Computed values

r2SCAN+rVV10//rev-vdW-DF2 gives the reaction cyclo[C(CH2CH3)CH2CH2CHCH]* → EtCpH* + H* on Si-terminated NiSi2(111) (EtCpH: 1-ethylcyclopentadiene) (remark: not checked against measurements) a reaction energy E_rxn, non-interacting separate adsorbates of 0.18 eV.
r2SCAN+rVV10 gives antipolar orthorhombic (Pbca) HfO2 with Al on 12.5% of the cation sites, Ge on 6.25% of the cation sites and compensating vacancies on 3.12% of the O sites (stress-free, one quasi-random Hf26Al4Ge2O62 cell) (remark: not checked against measurements) a computed E_gap (counting any defect levels) of 4.5 eV.
rev-vdW-DF2 predicts that the cleavage of adsorbed SiClF2 into adsorbed SiF2 and one Cl adatom on the Si-terminated (021) face of TiSi2 in the C49 structure (lattice constants ordered a < c < b) (remark: not checked against measurements) has a reaction energy E_rxn, non-interacting separate adsorbates of -0.47 eV.
PBEsol on HSE06 geometries gives a vacancy–H defect pair (V_{Sr}–H_{i}) in tetragonal TiSrO3 (spin-1/2 center with charge 0 and roughly C1 symmetry) (remark: this charge is never the stable one; some of the distortion may be the host's own) a N↑ − N↓ summed over all H atoms of 0.00 electrons, a N↑ − N↓ summed over all O atoms of 1.09 electrons, a N↑ − N↓ summed over all Sr atoms of -0.01 electrons and a N↑ − N↓ summed over all Ti atoms of -0.08 electrons.
ωB97M-V/SMD//B3LYP-D4 with no outer waters gives the aqueous conversion of [TaF2(OH)4]⁻ (octahedral, singlet) to [TaOF2(OH)2(H2O)]⁻ (octahedral, singlet) (equation balanced using liquid H2O) (remark: not checked against measurements) a standard Gibbs free energy change at 25 °C of -0.2 kJ/mol.
PBEsol on r2SCAN geometries gives amorphous Si3N4 with one added Ir atom (EF = E_CBM − Eg/2) (remark: not checked against measurements; a learned potential made the glass; no lower charge was tried; the guest binds to a flaw of the glass in some cells; this method may prefer other sites) a q of the most stable charge state of -1 e.
ωB97M(2)//PBE0-D3(BJ) predicts that the gas-phase reaction Ni(CH2CHCH2)Cp → Ni + cyclo[CH(CH2CHCH2)CHCHCHCH] (remark: not checked against measurements; far from the other functionals; a ground state's spin is unsure) has a ΔH_rxn at 298 K of 507.0 kJ/mol.
scalar-relativistic PBE0 gives an isolated neutral V–Cr atom pair (lowest state found, E(AB) − E(A) − E(B)) (remark: not checked against measurements) an interaction energy ΔE_int at 0.5 Å of 1028.0 eV, an interaction energy ΔE_int at 0.6 Å of 525.9 eV, an interaction energy ΔE_int at 0.7 Å of 277.1 eV, an interaction energy ΔE_int at 0.8 Å of 151.3 eV, an interaction energy ΔE_int at 0.9 Å of 85.28 eV and an interaction energy ΔE_int at 1 Å of 48.20 eV.
DFT-r2SCAN gives amorphous La2O3 with one added Mo atom (defect charge +1, energetically preferred site of each cell, arithmetic mean over cells) (remark: this method missed its lab check; a learned potential made the glass; charge or spin leaves the guest in some cells) a nearest-neighbor distance of Mo of 2.09 Å.
transition-state theory on ωB97M-V//r2SCAN+rVV10 predicts that HfCl4 adsorbed on amorphous MoO3 with 4.1 OH per nm² (a model of molybdenum's native oxide) (1.46 nm² cell) (remark: not checked against measurements; one patch of a glass that a learned potential made) has an Ea(molecular desorption, 250 °C) in the Arrhenius rate law of 0.98 eV, a lg(k_des/s⁻¹), molecular desorption, T = 150 °C of 5.6, a lg(k_des/s⁻¹), molecular desorption, T = 250 °C of 7.9, a lg(k_des/s⁻¹), molecular desorption, T = 350 °C of 9.4 and a lg(k_des/s⁻¹), molecular desorption, T = 450 °C of 10.4.
HSE06 on r2SCAN geometries predicts that an In atom (bonded to 6 O; 3.87 Å from the defect) at interstitial H (charge +1; as a hydroxyl; nearest metals Ga at 2.5 Å, Zn at 2.6 Å, Zn at 2.7 Å, In at 2.7 Å and Zn at 3.1 Å) in amorphous form of InGaZnO4 (remark: such values missed their lab check, which had only other elements; a learned potential made the glass) has a QCC C_Q for In-115 of -184 MHz.
PBEsol on HSE06 geometries gives Na in an interstitial position (Na_{i}) in alpha-quartz SiO2 (charge 0, spin 1/2, about C1 symmetry, nucleus: O with 2 Si at 1.59 to 1.69 Å, 1.69 Å from the atom with the most spin) (remark: this charge is never the stable one) a ¹⁷O hyperfine coupling (Axx + Ayy + Azz)/3 of -128 MHz, a ¹⁷O anisotropic HFCC A_aniso (A∥ = A_iso + 2A_aniso) of -15.3 MHz, an eQV_zz/h at the ¹⁷O nucleus of -4.07 MHz and a spin density integrated over the atom's Voronoi cell of 0.115 electrons.
ωB97X-D3(BJ) predicts that gaseous Si2Me6⁺ (doublet, cation of: hexamethyldisilane) has a distance between the central Si atom and a coordinating C atom of 1.849 Å, a Si–Si separation of 2.601 Å, a C-Si-C angle (at the central atom) of 116 degrees, a smallest C-Si-Si angle (at the central atom) of 101 degrees and a largest C-Si-Si angle (at the central atom) of 102 degrees.
r2SCAN on r2SCAN+rVV10 geometries predicts that the reaction Si-H + HCl → Si-Cl + H2 of one molecule with one Si-H bond in hydrogenated amorphous silicon carbonitride (SiCN:H) with 39% H (modelled as Si36N22C28H54) (at one 1.5 Å bond picked as typical, with the attacked Si bonded to 1 H, 1 N and 2 C, and the leaving H to 1 Si) (remark: not checked against measurements; the glass is a bond-switching model) has an encounter complex energy relative to the infinitely separated molecule and glass of -0.23 eV.
DFT-r2SCAN gives an O atom (bonded to 3 Ga; 3.22 Å from the defect) at interstitial H (charge -1; as H on metal; nearest metals Ga at 1.6 Å, Ga at 2.4 Å, Ga at 2.6 Å, Ga at 2.9 Å and Ga at 2.9 Å) in amorphous Ga2O3 (remark: such values missed their lab check; a learned potential made the glass; the structure isn't a minimum in HSE06; usually not the lowest form at this charge) a ¹⁷O quadrupolar coupling constant C_Q of 4.96 MHz and an asymmetry ηQ of the quadrupole coupling tensor of 0.64.
r2SCAN with HSE06 band edges predicts that Ru on the Y site (Ru_{Y}) in Al3YN4 in Cm, no. 8 (ordered alloy) (remark: less sure for a partly filled d or f shell; a charge may not be stable; an unsure finite-size correction; the carriers may be the host's own; the host's gap may be too narrow) has a (+3/+2) charge transition level above the VBM of 0.28 eV and a (+3/+2) charge transition level below the CBM of 3.42 eV.